Simulation summary

Formula, System, Method, Result
rutile (TiO2), "Tc_Ti defect, charge -1, spin 1, about D2h symmetry", PBEsol on HSE06 geometries, net unpaired spin on all oxygen atoms combined 0.40 electrons; net unpaired spin on all technetium atoms combined 1.47 electrons; net unpaired spin on all titanium atoms combined 0.13 electrons
baddeleyite (ZrO2), "Os_Zr defect, charge +3, spin 1/2, about C1 symmetry", DD-PBE0 on HSE06 geometries, net unpaired spin on all oxygen atoms combined 0.34 electrons; net unpaired spin on all osmium atoms combined 0.65 electrons; net unpaired spin on all zirconium atoms combined 0.01 electrons